Computed values

| crystal | space group | system | functional | result |
|---|---|---|---|---|
| Mg6ZnCd3 | Cm, no. 8 | - | rev-vdW-DF2 | density of states within about 0.4 eV of the Fermi level 0.334 states/eV per atom |
| HfTi2Pt9 | P-3m1 | - | GGA-PBEsol | density of states within about 0.4 eV of the Fermi level 0.596 states/eV per atom; shear modulus (Hill average) 122.2 GPa; Young's modulus (Hill average) 317.5 GPa; highest zone-centre vibration of the computed cell 225.5 cm⁻¹; energy of mixing from TiPt3 and HfPt3 in the Pm-3m structure 8.295 meV/atom; Poisson's ratio (Hill average) 0.299 |
| HgSnBiAs | I212121 | - | r²SCAN | density of states within about 0.4 eV of the Fermi level 0.179 states/eV per atom; energy of mixing from HgSnAs2 and HgSnBi2 in the I-42d structure 32.45 meV/atom |
| Sc6Bi2SbS3 | C2/m, no. 12 | -1.6% uniaxial strain along [010] | HSE | density of states within about 0.4 eV of the Fermi level 0.379 states/eV per atom; energy relative to the unstrained cell 1.917 meV/atom; uniaxial stress, positive in tension -1.798 GPa |